## KTa0.25Sb0.75O3/KTa0.75Sb0.25O3 on KTa0.75Sb0.25O3(001)
a dielectric-dependent hybrid + SOC results
remark: this method failed a lab check: barrier for electrons
CBM of the second layer relative to the first layer: 1.20 eV

## Fm-3m ZrO2(110) on Fm-3m MnS(100)
r²SCAN+rVV10 with HSE06 band edges results
VBM of the film relative to the substrate: -2.21 eV
CBM of the film relative to the substrate: -0.0351 eV

## P-3m1 SrMg2Bi2(0001) on P3221 SiO2(01-11), fit 2
r²SCAN+rVV10 results
minimum interfacial distance: 1.85 angstrom

## Si₃Ge (210) [P4̄m2] [diamond structure (310)]/copper aluminum ditelluride (001) [I4̄2d] interface
r²SCAN+rVV10 results
work per unit area to separate the interface into two free surfaces: 1.05 J m-2
minimum interfacial distance: 2.35 angstrom
interface dipole potential: -0.572 eV

## cobalt (0001) [P6₃/mmc]/lanthanum phosphide (100) [Fm3̄m] interface
r²SCAN+rVV10 results
remark: this method failed a lab check: work of separation
work per unit area to separate the interface into two free surfaces: 2.18 J m-2

## interface of AlP₀.₃₇₅As₀.₆₂₅ with aluminum arsenide on a (001) GaAs substrate
HSE06 + SOC results
CBM of the second layer relative to the first layer: 0.166 eV
VBM of the first layer relative to the second layer: -0.129 eV
calculated band gap of the first layer: 1.93 eV
calculated band gap of the second layer: 1.97 eV

## gallium arsenide (110) [F4̄3m]/cadmium sulfide (110) [F4̄3m]
r²SCAN+rVV10 with HSE06 band edges results
VBM of the film relative to the substrate: 1.39 eV
CBM of the film relative to the substrate: 0.590 eV

## ruthenium dioxide (110) [P4₂/mnm] on top of Ca₃SnO (110) [Pm3̄m]
r²SCAN+rVV10 with HSE06 band edges results
remark: this method failed a lab check: a barrier's change between two metals on one substrate
φ_Bn: 0.611 eV
φ_Bp: -0.371 eV

## ruthenium aluminide (110) [Pm3̄m]/Te₄O₉ (0001) [R3̄] interface, coincidence cell 2
r²SCAN+rVV10 results
minimum interfacial distance: 1.72 angstrom
interface dipole potential: 0.188 eV

## I4/mcm Ba3SiO5(112) on Cmcm Ta3N5(001)
r²SCAN+rVV10 with HSE06 band edges results
VBM of the film relative to the substrate: -0.870 eV
CBM of the film relative to the substrate: 1.83 eV

## tantalum disilicide (0001) [P6₄22] on top of strontium nitride iodide (0001) [R3̄m]
r²SCAN+rVV10 with HSE06 band edges results
remark: this method failed a lab check: a barrier's change between two metals on one substrate
φ_Bn: 0.538 eV
φ_Bp: 2.26 eV

## monolayer tungsten ditelluride stacked on monolayer WSTe
r²SCAN+rVV10 with HSE06 band edges results
CBM of the top layer relative to the bottom layer: -0.585 eV

## I4/mmm Ca4Sb2O(001) on R-3m Ba2PCl(10-14)
r²SCAN+rVV10 results
work per unit area to separate the interface into two free surfaces: 1.01 J m-2
minimum interfacial distance: 2.86 angstrom
interface dipole potential: 1.10 eV

## Fm-3m Pt(111) on Cmcm Ta3N5(001), fit 2
r²SCAN+rVV10 results
remark: this method failed a lab check: work of separation
work per unit area to separate the interface into two free surfaces: 2.11 J m-2

## gold (111) [Fm3̄m] on top of RbO (011) [Immm]
r²SCAN+rVV10 with HSE06 band edges results
remark: this method failed a lab check: a barrier's change between two metals on one substrate
φ_Bn: 2.67 eV
φ_Bp: 0.824 eV

## niobium nitride (100) [Fm3̄m] on top of barium titanate (100) [P4mm]
r²SCAN+rVV10 with HSE06 band edges results
remark: this method failed a lab check: a barrier's change between two metals on one substrate
φ_Bn: 0.0499 eV
φ_Bp: 3.23 eV